With r²SCAN, we obtain for Ge3 Si3 Y10 [P-62m, hexagonal] an absorption of a small sphere in water (400 to 700 nm) of 15 μm²/μm³ and an absorption of a small sphere in water (700 to 1350 nm) of 4.6 μm²/μm³. Calculations on Ag1 Ni2 Y2 [Cmmm, orthorhombic] with r²SCAN yield an absorption of a small sphere in water (400 to 700 nm) of 20 μm²/μm³ and an absorption of a small sphere in water (700 to 1350 nm) of 5.9 μm²/μm³.